Si-Sn bond oxidation in an aqueous medium with H2O2 as the oxidizing agent (SiGeSn represented by a SiH2(OH)-SnH3 cluster), 3 additional explicit water molecules, 1 M etchant, stepwise oxidation by ωB97M-V/SMD//B3LYP-D4 (remark: this method missed its lab check) -> electronic energy of the reactant complex relative to the isolated reactants -31.2 kJ mol⁻¹, electronic energy of the first transition state relative to the separated reactants (Si-O forms, Si-Sn breaks and H transfer) 19.8 kJ/mol, intermediate's electronic energy (after bond scission and attachment of a new group to the center) referenced to the reactants at infinite separation -1.2 kJ mol⁻¹, electronic energy of the second transition state relative to the separated reactants (Sn-O forms, O-O breaks and H transfer) 28.4 kJ/mol, electronic energy of the post-reactive complex measured from the reactants at infinite separation -503.1 kJ mol⁻¹
AB-type thermal ALD of Rh on Rh(211) (A = [RhCl(CO)2]2, B = HCOOH), doses: 10 Pa for 2 s then 100 Pa for 10 s, with 5 s purges by a mean-field microkinetic model on rev-vdW-DF2 (worse than guessing on published processes) (remark: this model missed its lab check; every site acts as a step edge in the model; the model has no sink for the precursor's carbon, so any that stays limits growth; by-products leave only because the model's crowding weakens their binding; self-limited growth; growth that counts as self-limited may still rise with the dose) -> net growth per cycle of rhodium at a deposition temperature of 200 °C 9.6 atoms/nm²
otherwise H-covered Si(110), reaction SiH2Cl2(g) → SiHCl2* + H* (dissociative adsorption) at two bonded surface atoms (bare Ge and bare Ge), 1.25 nm² cell by transition-state theory on HSE06-D3(BJ)//r2SCAN+rVV10 (remark: r2SCAN+rVV10 missed its lab check on barriers) -> log10 of the rate constant in s⁻¹ from the adsorbed state at 800 °C 8.4, log10 of the rate constant in s⁻¹ from the adsorbed state at 1000 °C 8.9
Si(100)-(2×1):F with one F per dimer Si atom, one impact of a neutral 15 eV Ar atom, incident along the normal, on a line that passes 1.31 Å from Si 2.5 Å below the top and 0.63 Å from Si 3.9 Å below the top, slab at 0 K, depths below the host's highest atom, negative above it by r2SCAN molecular dynamics (remark: one trajectory, not a mean) -> depth of the projectile at t = 48.8 fs -0.12 angstrom, depth of the projectile at t = 57.7 fs 0.52 angstrom, depth of the projectile at t = 68.5 fs 1.14 angstrom, depth of the projectile at t = 82.6 fs 1.65 angstrom, depth of the projectile at t = 157.6 fs 0.63 angstrom, depth of the projectile at t = 211.6 fs -1.32 angstrom
HfN [Fm-3m], randomly placed N vacancies, 12.0 per 100 lattice sites, or 24% of the N sites by DFT-PBEsol -> N(E_F) 0.37 states/(eV atom)
quartz (SiO2) [P3_221, trigonal], magnesium interstitial, lowest-energy structure on the migration pathway by DFT (r2SCAN) (remark: not checked against measurements) -> minimum principal component of the elastic dipole tensor, charge state +2, Fermi level at the valence band maximum (positive for expansion) -2.3 eV, P_2 (principal elastic dipole components ordered P_1 ≤ P_2 ≤ P_3, positive = expansive), q = +2, E_F = E_VBM -0.7 eV, P_1 in the +2 charge state for E_F = E_v (elastic dipole principal values ordered P_1 ≥ P_2 ≥ P_3, positive for dilatation of the crystal) 4.6 eV
interstitial H in non-crystalline Ga-Zn oxide of metal ratio Ga:Zn = 5:1, E_F at CBM, ½H2 as reference state, 174-atom structure no. 1 by DFT (r2SCAN) (remark: a learned potential made the glass; the activation energy is too high, to judge by measurements) -> E_f + E_m (lowest formation energy, long-range migration barrier), q = +1 0.59 eV
gaseous CrOCl(NH2), name: amidochlorooxochromium by ωB97M-V//ωB97X-D3(BJ) (remark: not checked against measurements) -> adiabatic electron affinity 2.21 eV